Simulation summary

Task: estimate the LAK result for K4Ge(P2S6)2 (space group C2/c).
Answer: calculated minimum direct energy gap 2.70 eV

As measured, PbCuAsS3 (Pmn21) has a band gap of 1.33 eV (295 K).
Task: estimate the CAM-B3LYP result for seligmannite (PbCuAsS₃) (r2SCAN-optimized structure).
Answer: calculated minimum direct energy gap 4.24 eV

Task: estimate the BLYP result for BaHgS2 (space group Pmc21).
Answer: calculated minimum direct energy gap 1.18 eV

In experiments on BiOCl (P4/nmm), the smallest direct gap is 3.5 eV (298 K, optical absorption).
Q: What does CAM-B3LYP give for matlockite-type bismuth oxychloride (r2SCAN+rVV10 optimized structure)?
A: The calculated minimum direct energy gap is 6.97 eV.